{"compound": "AlCuIrRu (110) surface", "space_group": "P4mm", "system": "4.0 Å thick", "method": "vdW-DF3-opt1", "density of states within about 0.2 eV of the Fermi energy [states/eV per atom]": 1.234}
{"compound": "MnRhP", "space_group": "Pnma", "system": "(001) surface, 7.0 Å film", "method": "PBEsol", "density of states within about 0.2 eV of the Fermi energy [states/eV per atom]": 0.559, "spin polarization near the Fermi level [%]": -6.69, "max. atomic spin moment m_s [μ_B]": 3.388}
{"compound": "Mn₃MoTi₂", "system": "(110) film, ~8 Å thick, outermost Mn replaced by Fe", "method": "r2SCAN", "remark": "doubtful", "density of states within about 0.2 eV of the Fermi energy [states/eV per atom]": 0.677, "spin polarization near the Fermi level [%]": -29.97, "max. atomic spin moment m_s [μ_B]": 2.361}
{"compound": "Mo₂W₃Nb (010) surface", "space_group": "Imma", "system": "9.5 Å thick", "method": "HSE06", "density of states within about 0.2 eV of the Fermi energy [states/eV per atom]": 0.602}
{"compound": "Ni₂Ti₃Si₄ (001) surface", "space_group": "C2/m", "system": "6.8 Å thick", "method": "r2SCAN+rVV10", "density of states within about 0.2 eV of the Fermi energy [states/eV per atom]": 0.690}
{"compound": "SnGaAu₂La (100) surface", "space_group": "P4/nmm", "system": "9.1 Å thick", "method": "r2SCAN+SOC", "density of states within about 0.2 eV of the Fermi energy [states/eV per atom]": 0.558}
{"compound": "Mo₄Sc₃ (101) surface", "space_group": "I4/mmm", "system": "9.4 Å thick", "method": "PBEsol", "density of states within about 0.2 eV of the Fermi energy [states/eV per atom]": 1.299}
{"compound": "Ni₈P (101) surface", "space_group": "I4/mmm", "system": "9.4 Å thick", "method": "WC", "density of states within about 0.2 eV of the Fermi energy [states/eV per atom]": 1.442, "spin polarization near the Fermi level [%]": -51.85, "max. atomic spin moment m_s [μ_B]": 0.436}
{"compound": "Sc₂PBi (11-20) surface", "space_group": "R-3m", "system": "7.6 Å thick", "method": "r2SCAN+SOC", "density of states within about 0.2 eV of the Fermi energy [states/eV per atom]": 0.358}
{"compound": "Zr₆N₂O (001) surface", "space_group": "Pnnm", "system": "4.9 Å thick", "method": "vdW-DF2", "density of states within about 0.2 eV of the Fermi energy [states/eV per atom]": 0.654}
{"compound": "CoRuY₂ (110) surface", "space_group": "Fm-3m", "system": "9.4 Å thick", "method": "HSE12s", "density of states within about 0.2 eV of the Fermi energy [states/eV per atom]": 0.577, "spin polarization near the Fermi level [%]": -18.35, "max. atomic spin moment m_s [μ_B]": 1.926}
{"compound": "Cu₄Ti₃Ge₂ (10-10) surface", "space_group": "P-62m", "system": "21.2 Å thick", "method": "PBEsol", "density of states within about 0.2 eV of the Fermi energy [states/eV per atom]": 0.574}
{"compound": "Ca5Mg4Al", "space_group": "P4/mmm", "system": "(110) surface, 8.2 Å film", "method": "r2SCAN", "density of states within about 0.2 eV of the Fermi energy [states/eV per atom]": 0.787}
{"compound": "AlCuNiTi", "system": "(110) film, ~8 Å thick, outermost Al replaced by Pt", "method": "HSEsol", "density of states within about 0.2 eV of the Fermi energy [states/eV per atom]": 0.458}
{"compound": "Sn₂Au₂Sr (100) surface", "space_group": "P4/nmm", "system": "7.0 Å thick", "method": "rMS-RPBEl", "remark": "doubtful", "density of states within about 0.2 eV of the Fermi energy [states/eV per atom]": 0.503}
{"compound": "Al₂Y₄La (10-11) surface", "space_group": "R-3m", "system": "9.0 Å thick", "method": "PBEsol", "density of states within about 0.2 eV of the Fermi energy [states/eV per atom]": 1.186}